Computed values

Task: estimate the rev-vdW-DF2 result for the band of the C-C stretch of CH2 bonded to two C (mixed with the rock of CH2 bonded to two C; wag of CH2 bonded to two C; the highest in wavenumber of 4 such; one mode per cell) at the reacting site after the step O-H* + Ir(EtCp)(cod) → O-Ir(cod)* + EtCpH (cod = 1,5-cyclooctadiene) on SiO2(101) (α-cristobalite, 4.9 single silanols/nm²) (1.6 nm² per periodic cell) (remark: the product may have lower forms).
Answer: average length of the stretching bonds 1.528 angstrom

Task: estimate the LAK on r2SCAN geometries result for an In atom (bonded to 6 O; 3.60 Å from the defect) at an O vacancy holding two H (charge 0; as two H on metals; the missing O was bonded to 2 In and 2 Zn; nearest metals Zn at 2.0 Å, In at 2.1 Å, Zn at 2.5 Å, In at 2.7 Å and In at 3.4 Å) in amorphous In-Zn oxide (In:Zn = 1:1) (remark: such values missed their lab check, which had only other elements; a learned potential made the glass; the structure isn't a minimum in HSE06).
Answer: ¹¹⁵In quadrupole coupling C_Q (eQV_zz/h) 204 MHz